Computed values

BiGe5Te4 in I4/mmm; r²SCAN+rVV10; Bi 6p-band center vs. EF (occupied states): -3.01 eV; Te 5s electron count per atom (filled states): 1.8; Te 5s-band center vs. EF (occupied states): -11.51 eV; Te 5p electron count per atom (filled states): 4.1; Te 5p-band center vs. EF (occupied states): -3.21 eV